DFT results

F2 adsorbed on Si0.5Ge0.5(100), with OH on each dimer's Si and H on its Ge, on alternate sides of the row, coverage 0.82 per nm², reacted: split into 2 × F (on Si), 1 F-F bond opened by r2SCAN+rVV10 (remark: one random arrangement of the alloy) → shortest bond from adsorbate F to surface Si 1.59 Å